{"formula": "ion-pair dissociation of gaseous C(OH) into C⁺ and OH⁻ by electron impact", "xc": "r²SCAN-D4//ωB97X-D3(BJ)", "remark": "not checked against measurements", "0 K thermochemical limit for the reaction [eV]": 15.61}
{"formula": "reaction HfH2F2(g) + e⁻ → HfHF2⁺(g) + H(g) + 2e⁻", "xc": "B2GP-PLYP-D3(BJ)//ωB97X-D3(BJ)", "remark": "not checked against measurements", "0 K thermochemical limit for the reaction [eV]": 11.05}
{"formula": "gas-phase dissociative ionization e⁻ + LaCp → La⁺ + Cp + 2 e⁻", "xc": "CCSD(T)//ωB97X-D3(BJ)", "remark": "not checked against measurements; a ground state's spin is unsure; an atom's spin-orbit lowering may be too small", "0 K thermochemical limit for the reaction [eV]": 9.77}
{"formula": "the gas-phase dissociative electron attachment e⁻ + GaMe2(SH) → GaMe(SH) + CH3⁻", "xc": "ωB97M-V//ωB97X-D3(BJ)", "remark": "not checked against measurements", "0 K thermochemical limit for the reaction [eV]": 3.14}
{"formula": "gas-phase dissociative ionization e⁻ + IrCp(CO)2 → IrCp(CO)⁺ + CO + 2 e⁻", "xc": "B2GP-PLYP-D3(BJ)//ωB97X-D3(BJ)", "remark": "not checked against measurements", "0 K thermochemical limit for the reaction [eV]": 10.13}
{"formula": "the gas-phase ion-pair formation e⁻ + BCl3(PMe3) → BCl2(PMe3)⁺ + Cl⁻ + e⁻", "xc": "PBE0-D3(BJ)//ωB97X-D3(BJ)", "remark": "not checked against measurements", "0 K thermochemical limit for the reaction [eV]": 6.48}
{"formula": "gas-phase dissociative ionization e⁻ + GeMeCl → GeCl⁺ + CH3 + 2 e⁻", "xc": "PBE0-D3(BJ)//ωB97X-D3(BJ)", "remark": "not checked against measurements", "0 K thermochemical limit for the reaction [eV]": 10.08}
{"formula": "ion-pair production in the gas phase (e + YOCl → YCl⁺ + O⁻ + e)", "xc": "r²SCAN-D4//ωB97X-D3(BJ)", "remark": "not checked against measurements", "0 K thermochemical limit for the reaction [eV]": 11.83}
{"formula": "gas-phase dissociative ionization e⁻ + PhNMe2 → C7H8N (SMILES C[N]c1ccccc1) + CH3⁺ + 2 e⁻", "case": "parent molecule: N,N-dimethylaniline", "xc": "PBE0-D3(BJ)//ωB97X-D3(BJ)", "0 K thermochemical limit for the reaction [eV]": 12.89}
{"formula": "electron-induced loss of a singly charged chlorine cation from gas-phase TiCl3 leaving neutral TiCl2 and 2 free electrons", "xc": "CCSD(T)//ωB97X-D3(BJ)", "remark": "not checked against measurements", "0 K thermochemical limit for the reaction [eV]": 17.46}
{"formula": "dissociative electron capture by gaseous GaCl2I to give GaCl2⁻ and atomic iodine", "xc": "r²SCAN-D4//ωB97X-D3(BJ)", "remark": "not checked against measurements", "0 K thermochemical limit for the reaction [eV]": -0.07}
{"formula": "gas-phase ion-pair formation e⁻ + SnF4(SMe2) → SnF3(SMe2)⁺ + F⁻ + e⁻", "xc": "r²SCAN-D4//ωB97X-D3(BJ)", "remark": "not checked against measurements", "0 K thermochemical limit for the reaction [eV]": 8.83}
{"formula": "ion-pair production in the gas phase (e + IrOCl → IrO⁺ + Cl⁻ + e)", "xc": "CCSD(T)//ωB97X-D3(BJ)", "remark": "not checked against measurements; some of this molecule's thresholds have a large triples correction; spin-contaminated", "0 K thermochemical limit for the reaction [eV]": 10.06}
{"formula": "process e⁻ + CF3CH=CF2 → CF3CHCF⁻ + F (DEA, gas phase)", "case": "parent molecule: 1,1,3,3,3-pentafluoropropene", "xc": "r²SCAN-D4//ωB97X-D3(BJ)", "remark": "not checked against measurements", "0 K thermochemical limit for the reaction [eV]": 3.23}
{"formula": "O⁻ production by DEA to gas-phase ReO3(OH) with ReO2(OH) as the neutral fragment", "xc": "B2GP-PLYP-D3(BJ)//ωB97X-D3(BJ)", "remark": "not checked against measurements", "0 K thermochemical limit for the reaction [eV]": 4.71}
{"formula": "gas-phase dissociative ionization e⁻ + SnCl2(NMe3) → SnCl2⁺ + NMe3 + 2 e⁻", "xc": "PBE0-D3(BJ)//ωB97X-D3(BJ)", "remark": "not checked against measurements", "0 K thermochemical limit for the reaction [eV]": 10.99}
{"formula": "ion-pair process e⁻ + FeF(CO)4 → [FeF(CO)3]⁻ + [CO]⁺ + e⁻ (gas phase)", "xc": "B2GP-PLYP-D3(BJ)//ωB97X-D3(BJ)", "remark": "not checked against measurements; the double hybrid and the other functionals disagree", "0 K thermochemical limit for the reaction [eV]": 13.48}
{"formula": "ion-pair production in the gas phase (e + SnH3(NiPr2) → SnH2(NiPr2)⁺ + H⁻ + e)", "xc": "PBE0-D3(BJ)//ωB97X-D3(BJ)", "remark": "not checked against measurements", "0 K thermochemical limit for the reaction [eV]": 8.63}
{"formula": "gas-phase dissociative ionization e⁻ + Ti(NEtMe)2 → Ti(NEtMe) + NEtMe⁺ (rearranged) + 2 e⁻", "xc": "ωB97M-V//ωB97X-D3(BJ)", "remark": "not checked against measurements; a ground state's spin is unsure", "0 K thermochemical limit for the reaction [eV]": 8.68}
{"formula": "gas-phase dissociative ionization e⁻ + InMe2(OtBu) → InMe(OtBu)⁺ + CH3 + 2 e⁻", "xc": "B2GP-PLYP-D3(BJ)//ωB97X-D3(BJ)", "remark": "not checked against measurements", "0 K thermochemical limit for the reaction [eV]": 8.81}
{"formula": "the gas-phase dissociative ionization e⁻ + W(NH2) → W⁺ + NH2 + 2 e⁻", "xc": "r²SCAN-D4//ωB97X-D3(BJ)", "remark": "not checked against measurements; a ground state's spin is unsure", "0 K thermochemical limit for the reaction [eV]": 11.23}
{"formula": "the gas-phase ion-pair formation e⁻ + GeHCl → GeH⁺ + Cl⁻ + e⁻", "xc": "ωB97M-V//ωB97X-D3(BJ)", "remark": "not checked against measurements", "0 K thermochemical limit for the reaction [eV]": 8.13}
{"formula": "electron-induced loss of a singly charged fluorine cation from gas-phase CF3CH2CHF2 leaving neutral CHF2CH2CF2 and 2 free electrons", "case": "parent molecule: 1,1,1,3,3-pentafluoropropane", "xc": "CCSD(T)//ωB97X-D3(BJ)", "0 K thermochemical limit for the reaction [eV]": 22.72}
{"formula": "the gas-phase ion-pair formation e⁻ + SiF2(NEtMe) → SiF(NEtMe)⁺ + F⁻ + e⁻", "xc": "B2GP-PLYP-D3(BJ)//ωB97X-D3(BJ)", "remark": "not checked against measurements", "0 K thermochemical limit for the reaction [eV]": 9.81}
{"formula": "gas-phase ion-pair formation e⁻ + MoO2(NEt2) → MoO2⁻ + NEt2⁺ (rearranged) + e⁻", "xc": "PBE0-D3(BJ)//ωB97X-D3(BJ)", "remark": "not checked against measurements", "0 K thermochemical limit for the reaction [eV]": 6.91}
{"formula": "Cl⁻ production by DEA to gas-phase GeCl2 with GeCl as the neutral fragment", "xc": "CCSD(T)//ωB97X-D3(BJ)", "remark": "not checked against measurements", "0 K thermochemical limit for the reaction [eV]": 0.50}
{"formula": "dissociative electron capture by gaseous SnClBr2 to give SnClBr⁻ and atomic bromine", "xc": "CCSD(T)//ωB97X-D3(BJ)", "remark": "not checked against measurements", "0 K thermochemical limit for the reaction [eV]": -0.34}
{"formula": "gas-phase ion-pair formation e⁻ + SiH2Ph → SiH2⁻ + Ph⁺ + e⁻", "xc": "B2GP-PLYP-D3(BJ)//ωB97X-D3(BJ)", "remark": "not checked against measurements", "0 K thermochemical limit for the reaction [eV]": 10.48}
{"formula": "the gas-phase dissociative electron attachment e⁻ + HfCl3(OtBu) → HfCl2(OtBu)⁻ + Cl", "xc": "ωB97M-V//ωB97X-D3(BJ)", "remark": "not checked against measurements", "0 K thermochemical limit for the reaction [eV]": 4.39}
{"formula": "the gas-phase ion-pair formation e⁻ + SnF2Cl → SnF2⁺ + Cl⁻ + e⁻", "xc": "r²SCAN-D4//ωB97X-D3(BJ)", "remark": "not checked against measurements", "0 K thermochemical limit for the reaction [eV]": 9.09}
{"formula": "the gas-phase dissociative ionization e⁻ + Si(OH)2(OMe)2 → Si(OH)(OMe)2⁺ + OH + 2 e⁻", "xc": "PBE0-D3(BJ)//ωB97X-D3(BJ)", "remark": "not checked against measurements", "0 K thermochemical limit for the reaction [eV]": 12.00}
{"formula": "the gas-phase dissociative ionization e⁻ + WOBr3 → WBr3⁺ + O + 2 e⁻", "xc": "ωB97M-V//ωB97X-D3(BJ)", "remark": "not checked against measurements; a ground state's spin is unsure", "0 K thermochemical limit for the reaction [eV]": 14.99}